{"compound": "Ti₄GeSi", "space_group": "P4/mcc", "method": "WC", "DOS near EF (about ±0.4 eV) [states/eV per atom]": 0.688}
{"compound": "Mg₄Pd₅Sn₆", "space_group": "Cm", "method": "r²SCAN+SOC", "DOS near EF (about ±0.4 eV) [states/eV per atom]": 0.379}
{"compound": "Ta5MoN6", "space_group": "P31m", "method": "HSE", "DOS near EF (about ±0.4 eV) [states/eV per atom]": 0.209}
{"compound": "Hf₂Ti₂C₃N", "space_group": "R-3m", "system": "Vac_{N} (q = 0), simulation box of 32 atoms", "method": "HSE", "DOS near EF (about ±0.4 eV) [states/eV per atom]": 0.173}